First-principles data

Within r2SCAN meta-GGA, orthorhombic Ni$_{2}$Pd$_{6}$Zn (Fmmm) is found to have a formation energy of -0.15 eV/atom.

Sc5Zr4Ag (P4/mmm) was studied in r2SCAN meta-GGA, where its formation energy equals -0.01 eV/atom.

Ag3UBr2Cl6 (#12) was studied in r2SCAN+U, where its formation energy equals -1.16 eV/atom.

monoclinic Cr$_{2}$Ni$_{3}$Rh$_{4}$ (C2/m) was studied in r2SCAN meta-GGA, where its formation energy equals -0.04 eV/atom.

orthorhombic Ta$_{2}$FeB$_{2}$ (Immm) was studied in r2SCAN meta-GGA, where its formation energy equals -0.66 eV/atom.

tetragonal NaBaAgGeS$_{4}$ (I$\bar{4}$) was studied in r2SCAN meta-GGA, where its formation energy equals -1.17 eV/atom.

Within r2SCAN meta-GGA, Pt12In3Sb (P4/mmm) is found to have a formation energy of -0.39 eV/atom.

Within r2SCAN meta-GGA, tetragonal Ni$_{12}$Sn$_{3}$As (P4/mmm) is found to have a formation energy of -0.13 eV/atom.

tetragonal Sr$_{2}$PtAl$_{7}$ (P$\bar{4}$m2) was studied in r2SCAN meta-GGA, where its formation energy equals -0.45 eV/atom.

monoclinic ScZr$_{2}$TaC$_{4}$ (P2/m) was studied in r2SCAN meta-GGA, where its formation energy equals -0.89 eV/atom.

Within r2SCAN meta-GGA, Y2CuZn5 (Cmcm) is found to have a formation energy of -0.34 eV/atom.

K2PbGeO4 (Pmn21) was studied in r2SCAN meta-GGA, where its formation energy equals -1.73 eV/atom.